Computed values

## NH3 adsorbed on Ru/Si-terminated CsCl-type RuSi(110)
detailed balance with unit sticking on rev-vdW-DF2 results
remark: this method missed its lab check on binding energies
log10 k_des (s⁻¹) at 200 °C: 5.8
log10 k_des (s⁻¹) at 300 °C: 7.4
log10 k_des (s⁻¹) at 400 °C: 8.5

## HMe-amd adsorbed on Si-terminated MnP-type RhSi(011) (axes b < a < c), HMe-amd: N,N'-dimethylacetamidine
detailed balance with unit sticking on optB88-vdW//rev-vdW-DF2 results
remark: the same calculation in rev-vdW-DF2 missed its lab check on binding energies
log10 k_des (s⁻¹) at 200 °C: -4.1
log10 k_des (s⁻¹) at 300 °C: -0.3
log10 k_des (s⁻¹) at 400 °C: 2.3

## Rh(acac)3 adsorbed on Al/Rh-terminated RhAl(110), acac: acetylacetonate
detailed balance with unit sticking on optB88-vdW//rev-vdW-DF2 results
remark: the same calculation in rev-vdW-DF2 missed its lab check on binding energies
log10 k_des (s⁻¹) at 200 °C: 7.6
log10 k_des (s⁻¹) at 300 °C: 10.0
log10 k_des (s⁻¹) at 400 °C: 11.6

## SiO adsorbed on the Ru(0001) surface
detailed balance with unit sticking on r2SCAN+rVV10//rev-vdW-DF2 results
remark: the same calculation in rev-vdW-DF2 missed its lab check on binding energies
log10 k_des (s⁻¹) at 200 °C: -17.9
log10 k_des (s⁻¹) at 300 °C: -12.0
log10 k_des (s⁻¹) at 400 °C: -7.8

## CpH adsorbed on Al-terminated Al3Ti(110)
detailed balance with unit sticking on r2SCAN+rVV10//rev-vdW-DF2 results
remark: the same calculation in rev-vdW-DF2 missed its lab check on binding energies
log10 k_des (s⁻¹) at 200 °C: 8.7
log10 k_des (s⁻¹) at 300 °C: 10.2
log10 k_des (s⁻¹) at 400 °C: 11.1

## Ni/Si-terminated NiSi(111) with adsorbed SiH3I
detailed balance with unit sticking on optB88-vdW//rev-vdW-DF2 results
remark: the same calculation in rev-vdW-DF2 missed its lab check on binding energies
log10 k_des (s⁻¹) at 200 °C: 9.9
log10 k_des (s⁻¹) at 300 °C: 10.8
log10 k_des (s⁻¹) at 400 °C: 11.4

## Mo(PhEt)2 adsorbed on Mo(111), PhEt: ethylbenzene
detailed balance with unit sticking on optB88-vdW//rev-vdW-DF2 results
remark: the same calculation in rev-vdW-DF2 missed its lab check on binding energies; some starts fell apart, so it may be short-lived
log10 k_des (s⁻¹) at 200 °C: -5.9
log10 k_des (s⁻¹) at 300 °C: -1.8
log10 k_des (s⁻¹) at 400 °C: 1.1

## CH3 adsorbed on Al/Co-terminated CoAl(110)
detailed balance with unit sticking on rev-vdW-DF2 results
remark: this method missed its lab check on binding energies
log10 k_des (s⁻¹) at 200 °C: -7.1
log10 k_des (s⁻¹) at 300 °C: -3.0
log10 k_des (s⁻¹) at 400 °C: -0.2